TiSiC$_{2}$ (space group Pm, #6) was studied in HSEsol, where its calculated minimum direct band gap equals 2.008 eV.